{"compound": "TaAlF5", "space_group": "C2/m, monoclinic", "method": "mBEEF", "remark": "doubtful: the cells may differ in a second way, such as a distortion that only some of them made, so their differences needn't come from the stated change", "N(E) within ~0.4 eV of EF [states/eV per atom]": 0.808}
{"compound": "Sc2NiAs", "space_group": "Amm2, orthorhombic", "method": "DFT-PBEsol", "bulk elastic modulus [GPa]": 112}
{"compound": "Ni2Cu3", "space_group": "C2/m, monoclinic", "method": "DFT-PBEsol", "computed electronic band gap [eV]": 0.00}
{"compound": "Ga3AlSeTe5", "space_group": "Cm, monoclinic", "system": "Bi substituting for Te (site 2 of 5), sublattice concentration 1/15", "method": "DFT-r2SCAN", "substitution energy [eV]": 1.25}
{"compound": "Hf5MoN6", "space_group": "P-62m, hexagonal", "method": "PET-OMat-S (machine-learned potential)", "formation enthalpy [eV/atom]": -1.54}
{"compound": "Cd2ZnTe3", "space_group": "Pm, monoclinic", "system": "neutral Te vacancy (site 4 of 6), 24-atom host supercell", "method": "DFT-HSE06", "computed widest DOS gap near the Fermi level EF [eV]": 1.385, "computed energy gap between occupied and unoccupied states [eV]": 1.385}
{"compound": "NaSr2Ta3O9", "space_group": "P-3m1, trigonal", "system": "neutral Sr antisite on the Ta site (site 1 of 2), 45-atom host supercell", "method": "DFT-HSE06", "remark": "doubtful: the average over energy may be far from the value at the Fermi level itself, and can even change the other way", "N(E) within ~0.4 eV of EF [states/eV per atom]": 0.117}
{"compound": "CsAuH3", "space_group": "I4/mmm, tetragonal", "system": "Rb substituting for Cs, sublattice concentration 1/6", "method": "DFT-r2SCAN", "cell parameter a [Å]": 6.366, "c-axis lattice parameter [Å]": 9.037, "average distance from the dopant site to its 12 nearest neighbors [Å]": 3.201, "relative change in volume per atom [%]": -2.062}
{"compound": "Ca4IrPt", "space_group": "C2/c", "system": "(001) surface, 5.2 Å film", "method": "DFT-PBEsol", "computed electronic band gap [eV]": 0.00}
{"compound": "Hf2NiAsP(10-10) slab", "space_group": "P63/mmc, hexagonal", "system": "6.5-Å-thick slab", "method": "MACE-MPA-0 (machine-learned potential)", "E_surf [J m-2]": 1.78}
{"compound": "CaNi2O5(100) slab", "space_group": "Pmmn, orthorhombic", "system": "8.9-Å-thick slab", "method": "N12", "remark": "doubtful: the cells may be in different spin or electronic states, so their differences needn't come from the stated change", "net magnetic moment μ [μ_B/atom]": 0.15}
{"compound": "YNi2Zn3", "space_group": "P6/mmm, hexagonal", "system": "Lu substituting for Y, sublattice concentration 1/6", "method": "DFT-r2SCAN", "cell parameter a [Å]": 5.081, "c-axis lattice parameter [Å]": 4.016, "average distance from the dopant site to its 18 nearest neighbors [Å]": 3.124, "relative change in volume per atom [%]": -0.471}